Crystal, Case, Theory, Remark, Result
amorphous In-Zn oxide (In:Zn = 1:3), "O atom (bonded to 4 Zn; 2.97 Å from the defect) at an O vacancy (charge +2; the missing O was bonded to 1 In and 3 Zn; nearest metals Zn at 2.2 Å, Zn at 2.4 Å, Zn at 2.4 Å, In at 2.6 Å and Zn at 3.1 Å)", LAK on r2SCAN geometries, "such values missed their lab check; a learned potential made the glass; the sign means little, as η is near 1", ¹⁷O QCC (C_Q) -1.27 MHz
low-density a-InGaZnO4 model with ρ = 4.75 g·cm⁻³, "O atom (bonded to 1 In, 1 Ga and 1 Zn; 3.23 Å from the defect) at an O vacancy holding one H (charge +1; as H on metal; the missing O was bonded to 2 In and 1 Ga; nearest metals Ga at 1.7 Å, In at 2.2 Å, In at 2.3 Å, Ga at 3.0 Å and Zn at 3.1 Å)", HSE06 on r2SCAN geometries, such values missed their lab check; a learned potential made the glass, ¹⁷O QCC (C_Q) 3.77 MHz
amorphous In-Ga oxide (In:Ga = 1:1), "O atom (bonded to 1 In and 2 Ga; 2.48 Å from the defect) at an O vacancy (charge 0; the missing O was bonded to 3 In and 1 Ga; nearest metals In at 1.7 Å, Ga at 1.8 Å, In at 2.2 Å, In at 2.6 Å and Ga at 3.0 Å)", LAK on r2SCAN geometries, such values missed their lab check; a learned potential made the glass, ¹⁷O QCC (C_Q) 5.27 MHz
amorphous In-Ga-Zn oxide (In:Ga:Zn = 3:2:1), "O atom (bonded to 4 In; 3.77 Å from the defect) at interstitial H (charge +1; as a hydroxyl; nearest metals Ga at 2.2 Å, Ga at 2.4 Å, Zn at 2.5 Å, In at 3.0 Å and In at 3.0 Å)", LAK on r2SCAN geometries, "such values missed their lab check; a learned potential made the glass; the sign means little, as η is near 1", ¹⁷O QCC (C_Q) 2.29 MHz
a-GaZnO (Ga:Zn = 1:2), "O atom (bonded to 1 Ga and 2 Zn; 3.73 Å from the defect) at an O vacancy (charge +2; the missing O was bonded to 1 Ga and 2 Zn; nearest metals Ga at 1.9 Å, Zn at 2.6 Å, Zn at 3.0 Å, Ga at 3.0 Å and Zn at 3.6 Å)", LAK on r2SCAN geometries, such values missed their lab check; a learned potential made the glass, ¹⁷O QCC (C_Q) 4.80 MHz
amorphous Ga-Zn oxide (Ga:Zn = 5:1), "O atom (bonded to 3 Ga; 2.58 Å from the defect) at interstitial H (charge +1; as a hydroxyl; nearest metals Ga at 2.3 Å, Ga at 2.4 Å, Ga at 2.7 Å, Ga at 2.9 Å and Ga at 3.1 Å)", HSE06 on r2SCAN geometries, "such values missed their lab check; a learned potential made the glass; the sign means little, as η is near 1", ¹⁷O QCC (C_Q) 4.67 MHz
"In-Ga-Zn oxide (amorphous, 2:1:1 metal atomic ratio)", "O atom (bonded to 3 In; 2.98 Å from the defect) at an O vacancy with one H 2.6 Å away (charge -1; as H on metal; the missing O was bonded to 3 In; the metals nearest to the vacant site are In at 1.7 Å, In at 1.8 Å, In at 2.3 Å, In at 3.1 Å and Ga at 3.4 Å)", LAK on r2SCAN geometries, "such values missed their lab check; a learned potential made the glass; it may ionize in a larger cell; metals trap two of the electrons, and in HSE06 such forms are almost never as stable as charge +1", ¹⁷O QCC (C_Q) 4.16 MHz
amorphous In-Ga oxide (In:Ga = 1:2), "O atom (bonded to 2 In and 1 Ga; 2.92 Å from the defect) at an O vacancy holding one H (charge -1; as H on metal; the missing O was bonded to 3 Ga; nearest metals Ga at 1.6 Å, In at 2.2 Å, Ga at 2.3 Å, Ga at 2.9 Å and Ga at 3.4 Å)", HSE06 on r2SCAN geometries, "such values missed their lab check; a learned potential made the glass; metals trap two of the electrons, and in HSE06 such forms are almost never as stable as charge +1", ¹⁷O QCC (C_Q) -4.02 MHz
amorphous In-Ga-Zn oxide (In:Ga:Zn = 2:3:1), "O atom (bonded to 3 Ga; 2.57 Å from the defect) at an O vacancy holding one H (charge +1; as H on metal; the missing O was bonded to 2 Ga and 1 Zn; nearest metals Ga at 1.7 Å, Ga at 1.7 Å, Zn at 2.6 Å, Ga at 3.5 Å and Zn at 3.5 Å)", r2SCAN, such values missed their lab check; a learned potential made the glass; includes a lasting rearrangement of the glass, ¹⁷O QCC (C_Q) 5.74 MHz; EFG asymmetry parameter η 0.71
"In-Ga-Zn oxide (amorphous, 5:1:3 metal atomic ratio)", "O atom (bonded to 4 In; 3.85 Å from the defect) at interstitial H (charge +1; as a hydroxyl; nearest metals In at 2.5 Å, In at 2.6 Å, Zn at 2.6 Å, In at 2.7 Å and Zn at 2.7 Å)", LAK on r2SCAN geometries, such values missed their lab check; a learned potential made the glass, ¹⁷O QCC (C_Q) 1.79 MHz
"In-Ga-Zn oxide (amorphous, 1:4:1 metal atomic ratio)", "O atom (bonded to 1 In, 1 Ga and 1 Zn; 2.81 Å from the defect) at interstitial H (charge +1; as a hydroxyl; nearest metals Ga at 2.4 Å, Ga at 2.6 Å, In at 2.6 Å, Zn at 2.8 Å and In at 3.3 Å)", r2SCAN, such values missed their lab check; a learned potential made the glass; includes a lasting rearrangement of the glass, ¹⁷O QCC (C_Q) 4.53 MHz; EFG asymmetry parameter η 0.25
amorphous In-Ga-Zn oxide (In:Ga:Zn = 3:1:1), "O atom (bonded to 1 In and 3 Ga at 1.91 to 2.33 Å), defect-free, quenched sample 8", LAK on r2SCAN geometries, such values missed their lab check; a learned potential made the glass, ¹⁷O QCC (C_Q) 3.21 MHz